DFT results

CoRh2IrO8 in P2/m; r2SCAN+U; principal EFG component V_zz at the Ir site -24.0 ×10²¹ V/m²; electric field gradient asymmetry η at the iridium nucleus 0.21; Ir quadrupolar coupling constant C_Q (absolute value) 473 MHz; highest zero-field quadrupole resonance frequency of the Ir nuclei 238 MHz
orthorhombic Ba3Au2Sn3 in Cmcm, #63; r2SCAN meta-GGA; principal EFG component V_zz at the Au site 39.2 ×10²¹ V/m²; electric field gradient asymmetry η at the gold nucleus 0.34; Au quadrupolar coupling constant C_Q (absolute value) 518 MHz; highest zero-field quadrupole resonance frequency of the Au nuclei 264 MHz